| compound | space group | method | remark | total magnetic moment per atom [μB per atom] |
|---|---|---|---|---|
| TlBr | R3m, No. 160 | r2SCAN+rVV10 | - | 0.00 |
| Ni2TaAl | Fm-3m | r²SCAN | - | 0.00 |
| CsTaS3 | P6_3/mmc, No. 194 | HSEsol | - | 0.00 |
| RhIrIn2 | P4/mmm, No. 123 | r²SCAN | - | 0.00 |
| K2CaSc2S5 | P2_1/m, No. 11 | r2SCAN+rVV10 | - | 0.00 |
| Ba2Sr2P2Te | R-3m, No. 166 | r2SCAN+rVV10 | - | 0.00 |
| Tl4(CO3)Cl2 | Amm2, No. 38 | GGA-PBEsol | - | 0.00 |
| Rb2P3 | Fmmm | r²SCAN | - | 0.00 |
| NaClO4 | I-4 | GGA-PBE | - | 0.00 |
| ScZr3 | Pm-3m, No. 221 | GGA-PBE | - | 0.00 |
| Hf5Ge3 | P6_3/mcm, No. 193 | r²SCAN | - | 0.00 |
| RuP2O7 | P21 | r2SCAN+rVV10 | - | 0.00 |
| NaLaTiO4 | P4/nmm, No. 129 | r²SCAN | - | 0.00 |
| Co2ZrIn | Fm-3m, No. 225 | r²SCAN | - | 0.00 |
| RbGdRu4P4 | P4/mmm, No. 123 | r²SCAN | - | 0.00 |
| K3Fe4S6 | Fmm2, No. 42 | r²SCAN | - | 0.08 |
| Cu(IO3)3 | P6_3, No. 173 | r2SCAN+rVV10 | - | 0.15 |
| ferroelectric LiNbO3 | R3c, No. 161 | GGA-PBE | - | 0.00 |
| Li2FeF4 | P-1, No. 2 | r²SCAN | the magnetic order is undecided | 0.34 |
| CsCdI3 | P6_3/mmc, No. 194 | GGA-PBE | - | 0.00 |
| BaLaNiRuO6 | F-43m, No. 216 | r²SCAN | - | 0.50 |
| SrThO3 | R3c, No. 161 | r²SCAN | - | 0.00 |
| CdZn9 | P-6m2, No. 187 | r²SCAN | - | 0.00 |
| ZnCo2S4 | Fd-3m, No. 227 | r²SCAN | - | 0.00 |